Simulation summary

Compound	Symmetry	Case	Method	Volume [Å^3/atom]
Sr4Pd8Bi3Sb	Fmm2	+1.5% biaxial strain in the (010) plane	DFT (PBEsol)	23.9